| formula | symmetry | system | functional | remark | surface energy σ [J m-2] |
|---|---|---|---|---|---|
| HfGeSe | P4/nmm | (100) surface, 14.7 Å film | r2SCAN+D3(BJ)-ATM | doubtful: it includes the strain energy of another functional's geometry | 1.48 |
| Cs5CuSb2(11-20) surface | R-3m | 12.7-Å-thick slab | DFT-r2SCAN | - | 0.23 |